harmonic transition-state theory on optB88-vdW//rev-vdW-DF2 run on the reaction SiCl3CH3* → SiCl2CH3* + Cl* on Ir(111) (remark: the same calculation in rev-vdW-DF2 missed its lab check on barriers) finished: log₁₀ of the forward rate constant kf (s⁻¹) at 200 °C = 6.4, log₁₀ of the forward rate constant kf (s⁻¹) at 300 °C = 7.4, log₁₀ of the forward rate constant kf (s⁻¹) at 400 °C = 8.1, log10 of the reverse reaction rate per site in s⁻¹ at unit coverages and 300 °C = -2.5, log₁₀ of the surface reaction probability per collision from the gas phase at 300 °C = -3.6
LAK on r²SCAN geometries run on amorphous Ga2O3, O atom (bonded to 3 Ga at 1.85 to 1.96 Å), defect-free, quenched sample 1 (remark: such values missed their lab check; a learned potential made the glass) finished: ¹⁷O C_Q = 5.54 MHz
B2GP-PLYP-D3(BJ)//ωB97X-D3(BJ) run on gas-phase dissociation ZrCl2(OMe) → ZrCl2 + OCH3 (remark: not checked against measurements) finished: energy required to break the bond at T = 0 K = 5.36 eV
HSE06 on r²SCAN geometries run on In-Ga-Zn oxide (amorphous, 2:1:2 metal atomic ratio), In atom (bonded to 5 O; 3.78 Å from the defect) at interstitial H (charge +1; as a hydroxyl; nearest metals In at 2.6 Å, In at 2.7 Å, Zn at 2.7 Å, Zn at 2.8 Å and Zn at 3.0 Å) (remark: such values missed their lab check, which had only other elements; a learned potential made the glass; the sign means little, as η is near 1) finished: ¹¹⁵In quadrupole coupling C_Q (eQV_zz/h) = 264 MHz
ωB97X-D3(BJ) run on addition channel of the gas-phase WOCl₄ + SiH₄ reaction leading to WH(SiH₃O)Cl₄ finished: activation entropy at 298 K and 1 bar relative to the separated reactants on the singlet surface = -140.8 J/(mol K), ΔZPVE from the separated reactants to the singlet TS = 8.3 kJ mol⁻¹
LDA on r²SCAN+rVV10 geometries run on CoAl(001)/BaTiO₃(001)/CoAl(001) capacitor (P4mm film, Co-terminated electrodes) under short-circuit boundary conditions, abrupt interfaces, CsCl-type CoAl strained to match a single-domain, TiO₂-terminated film of 17 cation planes (remark: not checked against measurements; carriers spilled into the film in r2SCAN+rVV10, so barriers and fields reflect a pinned band edge, not the interface) finished: electric field in the film perpendicular to the interfaces (positive in the polarisation direction) = -1.8 MV/cm
r²SCAN with spin–orbit coupling + Boltzmann transport with a constant mean free path run on LaPt₂B in P6₂22, r²SCAN geometry (remark: the same calculation in r2SCAN missed its lab check; a component's sign depends on the scattering that is assumed) finished: ordinary low-field Hall coefficient RH for B ∥ a at 295 K (negative for electrons) = 2.72 ×10⁻¹⁰ m³/C, initial slope dρ_H/dB of the ordinary Hall resistivity at 295 K for B ∥ c (negative if electron-like) = -22.1 ×10⁻¹⁰ m³/C, orientationally averaged weak-field ordinary Hall coefficient at 295 K = -5.55 ×10⁻¹⁰ m³/C
transition-state theory on ωB97M-V//r²SCAN+rVV10 run on OH-terminated amorphous Al₂O₃ (7.2 OH nm⁻²), reaction FC6H4NH2 → C6H5FN* + H* (by N-H scission), 1.11 nm² surface unit cell, gas-phase pressure of 10 Pa (remark: r2SCAN+rVV10 missed its lab check on sticking probabilities; one patch of a glass that a learned potential made; the slab has a lower form; with estimated vibrations) finished: log10 of the first-order rate constant for reaction of the adsorbed species, in s⁻¹, at 250 °C = 0.5